Computed values

When BeCdSe$_2$ (space group I$\bar{4}$2d, #122) (same cell size and shape as MgBeSe$_2$) is calculated with r2SCANh, the calculated E$_g$ is 3.07 eV.